compound  case  functional  remark  Al 2p3/2 XPS binding energy referred to the vacuum level of the surface before adsorption and calibrated to a single measured peak [eV]
bare a-Al₂O₃  surface Al atom (bonded to 5 O; 2.4 Å below the adsorbate-free surface's top heavy atom) beside intact adsorbed HfCl4, adsorbed at an areal density of 0.90/nm²  HSE06 ΔSCF on r2SCAN+rVV10 geometries  its lab check passed, but had no case like this; one small patch, and a learned potential made the glass; its calibration, in a metal, may not carry over; at best metastable, as a reacted form is lower  80.28